DFT results

Task: estimate the PBEsol result for ordered In₀.₇₅Ga₀.₂₅ in Pm3̄m, #221.
Answer: bulk modulus 49 GPa

Task: estimate the r2SCAN result for Mg2Pb2SnS5 in C2/m.
Answer: lattice constant a 6.855 Å, lattice constant b 3.958 Å and lattice constant c 16.78 Å

Task: estimate the r2SCAN result for a neutral V_{In} center in intermetallic SrLaAuIn in F4̄3m, #216 (32-atom cell, chemical potentials of the pure elements).
Answer: defect formation energy 0.88 eV

Task: estimate the MS-PBEl result for a Ni_{Pd} center (site 2 of 2) in intermetallic MnFe₂Co₄Pd₂ in P3m1, #156 (doped with 25% nickel).
Answer: density of states within about 0.4 eV of the Fermi level 0.792 states/eV per atom, spin polarisation near the Fermi level -54.69 %, net spin moment of the cell 34.99 μB and largest spin moment on one atom 3.433 μB

Task: estimate the PBEsol result for a neutral Pd_{Ti} center (site 1 of 2) in titanium palladium silicide (Ti₂PdSi₂) in C2/m, #12 (30-atom supercell).
Answer: density of states within about 0.4 eV of the Fermi level 0.575 states/eV per atom

Task: estimate the HSE06 result for the (001) intermetallic W₂Pt₄Ni₃ surface in C2/m, #12 (t_film = 15.1 Å) (remark: doubtful: it includes the strain energy of another functional's geometry).
Answer: surface energy 2.48 J/m2

Task: estimate the PBEsol result for a Sc_{Sn} center in ilmenite-type calcium metastannate (doped with 12.5% scandium).
Answer: net spin moment of the cell 1 μB and largest spin moment on one atom 0.132 μB

Task: estimate the r²SCAN+SOC result for a neutral Nᵢ center in Hf₄TiCN₄ in I4/m, #87 (30-atom cell, chemical potentials of the pure elements) (remark: doubtful: it includes the strain energy of another functional's geometry).
Answer: defect formation energy 2.86 eV

Q: What does PET-OMat-S (machine-learned potential) give for a Ta_{Cd} center in B1 cadmium(II) selenide (1 of 27 replaced)?
A: The substitution energy is 0.33 eV.

Task: estimate the r2SCAN result for the (101) facet of barium nickel gold phosphide (BaNiAuP) in P4/nmm, #129 (t_film = 11.0 Å).
Answer: density of states within about 0.2 eV of the Fermi level 0.537 states/eV per atom

Task: estimate the r²SCAN+SOC result for barium strontium bismuth sulfide (BaSr₃Bi₂S) in I4mm, #107.
Answer: hole mass (harmonic mean over directions) 0.181 m_e

Task: estimate the PBEsol result for a neutral Zn_{Ti} center (site 2 of 4) in intermetallic Ti₉ZnIn₂ in P4/mmm, #123 (24-atom supercell).
Answer: density of states within about 0.4 eV of the Fermi level 1.233 states/eV per atom

Q: What does HSE06+D3(BJ) give for Ta₂ZnBr₂Cl₄ in C2/m, #12 (remark: doubtful: it includes the strain energy of another functional's geometry)?
A: The energy of formation is -1.02 eV/atom.

Task: estimate the r²SCAN+rVV10 result for a neutral V_{Ge} center (site 3 of 3) in hafnium manganese germanide (HfMn₆Ge₆) in P6/mmm, #191 (39-atom supercell).
Answer: density of states within about 0.4 eV of the Fermi level 0.407 states/eV per atom, spin polarisation near the Fermi level -14.98 %, net spin moment of the cell 40.55 μB and largest spin moment on one atom 2.580 μB

Q: What does r²SCAN+rVV10 give for TiMoMn4 in F-43m?
A: The density of states within about 0.4 eV of the Fermi level is 1.334 states/eV per atom.

Task: estimate the LDA result for a neutral Al vacancy in Zr2VAl3 in R-3m (24-atom cell, from the pure elements).
Answer: defect formation energy 2.74 eV

Task: estimate the rVV10 result for a sheet of Hf2ZrTaS8 in C2/m (1 layer).
Answer: work function 5.36 eV

Task: estimate the LDA result for tin tungsten molybdenum sulfide (SnWMoS₆) in Cm, #8 (remark: doubtful).
Answer: hole mass (harmonic mean over directions) 1.087 m_e

Q: What does TM give for a neutral Ta_{V} center in tantalum niobium vanadium carbide (TaNb₄VC₃) in P3m1, #156 (36-atom cell, chemical potentials of the pure elements) (remark: doubtful: it includes the strain energy of another functional's geometry)?
A: The defect formation energy is -0.45 eV.

Task: estimate the r²SCAN+SOC result for a Hf_{Sc} center (next to 7 Cu, 6 Sc and 1 Zn) in intermetallic Sc₆Cu₅Zn in Cmmm, #65 (1 of 18 replaced).
Answer: density of states within about 0.4 eV of the Fermi level 0.723 states/eV per atom

Q: What does r2SCAN give for a Pb_{As} center (site 1 of 2) in hafnium arsenide (Hf₂As) in P31m, #157 (1 of 9 replaced)?
A: The density of states within about 0.4 eV of the Fermi level is 0.588 states/eV per atom.

Task: estimate the r2SCAN result for LaZnSi in P63/mmc.
Answer: lattice constant a 4.201 Å and lattice constant c 8.846 Å

Q: What does PBEsol give for the (110) SrGeN₂ surface in I4̄2d, #122 (t_film = 8.0 Å)?
A: The surface energy is 1.19 J/m2.

Task: estimate the HSE06 result for Cu₄Pd₂Co₈NiPt in I4/mmm, #139.
Answer: density of states within about 0.4 eV of the Fermi level 0.388 states/eV per atom, spin polarisation near the Fermi level -48.21 % and largest spin moment on one atom 2.208 μB